Calculated properties

compound  symmetry  system  experiment  theory  remark  result
CuTe2Cl  P21/c  sheet, 3 layers  -  rev-vdW-DF2  -  VBM depth below vacuum 5.24 eV
antimonselite (Sb2Se3)  -  2D form, 1-layer  bulk Sb2Se3 (Pnma): band gap = 1.18 eV (298 K)  HSE06@PBE  -  calculated VBM–CBM gap 1.27 eV
Al5InN6  P31m  (10-10) surface, 14.4 Å film  -  HSE06@PBE  -  calculated minimum vertical band gap 3.656 eV
InGaPAs  #1  neutral antisite arsenic on the indium sublattice (next to 3 As and 1 P), supercell of 24 atoms  -  PBE  -  average displacement of first-nearest-neighbor atoms away from the defect site -0.018 Å; maximum atomic displacement in the host lattice 0.057 Å
TiPBr  P3m1  sheet, 1 layer  -  r2SCAN+D3(BJ)-ATM  doubtful  EA 4.15 eV
CrBr2Cl  -  2D form  -  PBE  -  net magnetization 0.75 μB/atom
cobalt nickel silicide CoNi3Si8  #221  neutral interstitial cobalt, supercell of 24 atoms  -  PW91  -  density of states N(E) averaged over approximately EF ± 0.4 eV 0.221 states/eV per atom
hafnium zirconium nitride Hf5ZrN6  #187  neutral hafnium monovacancy (site 3 of 3), 48-atom cell, chemical potentials of the pure elements  -  rev-vdW-DF2  doubtful: it includes the strain energy of another functional's geometry  E_f 4.38 eV
TiSnS2Se2  #6  2D form, thickness of 2 layers  -  PBE+D3(BJ)  -  mean nearest-neighbor separation 2.507 Å; thickness excluding van der Waals radii 8.952 Å; average spacing between neighboring layers 5.930 Å
rock-salt GdSb(001) slab  -  t_film = 15.3 Å  -  LDA  -  net magnetization 3.49 μB/atom
MgSn3PbSe3Te2  #8  -  -  SevenNet-0 (machine-learned potential)  -  average volume per atom 29.2 Å³ per atom
InSbSeTe2  R3m  sheet, 2 layers  -  r2SCAN+rVV10  doubtful  work function Φ 4.33 eV